Simulation summary

compound  symmetry  system  method  remark  highest phonon wavenumber at q = 0 (without LO–TO splitting) [1/cm]
AlGa₂ZnBa  I4̄m2, tetragonal  +1% [001] uniaxial strain  DFT (PBEsol)  without LO-TO splitting  250